Computed values

We ran r2SCAN on fluorite-type PtGa2 [Fm-3m] (remark: not checked against measurements) and found that its ballistic conductance per area (across the (001) plane) is 0.942 ×10¹⁵ S/m², its ballistic conductance per area (across the (110) plane) is 0.891 ×10¹⁵ S/m², its ballistic conductance per area (across the (111) plane) is 0.936 ×10¹⁵ S/m² and its ballistic conductance per area (mean over all planes) is 0.922 ×10¹⁵ S/m². When Be-substituted rocksalt MgO (1 Be_Mg per 16-f.u. cell) ((111) film coherently strained by -1% in plane, Cm space group) is calculated with r²SCAN+rVV10 (remark: not checked against measurements), the mean bond length of Mg is 2.078 Å, the shortest bond of Mg is 2.027 Å, the effective coordination number of Mg is 5.9, the largest displacement of Mg from its ideal site is 0.08 Å, the mean bond length of Be is 1.672 Å and the shortest bond of Be is 1.671 Å. When the H_i–Ca_Al center in α-Al2O3 (C1-symmetric defect with net charge +2) is calculated with r2SCAN, the bond length H-O (at the defect) is 0.988 Å, the distance H···O (to the nearest acceptor that the defect's H faces) is 1.766 Å and the net spin moment is 2 μB. When the reaction O-H* + Hf(NMe2)4 → O-Hf(NMe2)3* + HNMe2 (with further changes of bonds; Hf(NMe2)4 = tetrakis(dimethylamido)hafnium) on amorphous Si2N2O with 1.7 NH2, 3.4 OH and 3.4 NH per nm² (1.18 nm² cell, gas at 10 Pa) is calculated with transition-state theory on ωB97M-V//r²SCAN+rVV10 (remark: r2SCAN+rVV10 missed its lab check on sticking probabilities; its edge-sharing tetrahedra may be unusually reactive; one patch of a glass that a learned potential made; the slab has a lower form; with estimated vibrations), the log10 of the reaction probability per collision (250 °C) is 0.0.